Fe2CoNi in P4/mmm, Cu substituting for Co, 25% Cu; PBE; lattice parameter along the a axis: 2.930 Å; average nearest-neighbor distance at the 14-coordinate dopant site: 2.641 Å; relative change in volume per atom: 0.567 %
tetragonal PbZrS<sub>2</sub>F<sub>2</sub> in No. 99, sheet, 1-layer-thick film; LDA (remark: doubtful); electron affinity (EA): 5.3 eV